According to PBEsol, Y4LaIn3O12 (space group P-1) has an effective mass of electrons of 0.42 m0.

At the r2SCAN level, Rh5TlAl4 (space group P4/mmm) (+2.4% shear strain between [100] and [001]) shows a mean distance to the closest neighbouring atom of 2.578 angstrom, a min. Tl–1NN distance of 2.873 angstrom and a maximum first-shell bond length around thallium of 3.030 angstrom.

At the TASK level, GdCuSTe (space group R-3m) shows a max. atomic spin moment m_s of 6.766 μB.

According to r2SCAN, LaDyCu2Si2 (space group P-3m1) has a volume of 20 A^3/atom.